First-principles data

## rhombohedral Sc₅N₄ (R3̄m, no. 166)
DFT (r2SCAN) results
V/N: 13 Å³ per atom

## cubic Cd₂₃Th₆ (Fm3̄m, no. 225)
DFT (r2SCAN) results
V/N: 24 Å³ per atom

## tetragonal ZnPt₅Ge (P4/mmm, no. 123)
DFT (r2SCAN) results
V/N: 16 Å³ per atom

## trigonal HgMg₂Te₃ (P3m1, no. 156)
DFT (r2SCAN) results
V/N: 34 Å³ per atom

## rhombohedral YKO₂ (R3̄m, no. 166)
DFT (r2SCAN) results
V/N: 16 Å³ per atom

## tetragonal MgAg₂SiTe₄ (I4̄2m, no. 121)
r²SCANh results
V/N: 31 Å³ per atom

## hexagonal InPtLu (P6̄2m, no. 189)
DFT (r2SCAN) results
V/N: 21 Å³ per atom

## monoclinic Sn₂Sc₂O₇ (P2₁/c, no. 14)
DFT (r2SCAN) results
V/N: 14 Å³ per atom